DFT results

Within r2SCAN, BaSr3Zn [C2/m] is found to have a magnetic moment at the Ba site of 0.05 Bohr magnetons and a magnetic moment at the Zn site of 0.24 Bohr magnetons.

Within r2SCAN, La3In2Al [P-3m1] is found to have an absorptive part of the interband relative permittivity at 0.5 eV of 9.3, an absorptive part of the interband relative permittivity at 0.75 eV of 30, an absorptive part of the interband relative permittivity at 1 eV of 52, an absorptive part of the interband relative permittivity at 1.25 eV of 48, an absorptive part of the interband relative permittivity at 1.5 eV of 38 and an absorptive part of the interband relative permittivity at 2 eV of 21.